DFT results

1. titanium nitride bromide (Pca2_1): r2SCAN+rVV10 net magnetic moment μ 0.00 μ_B/atom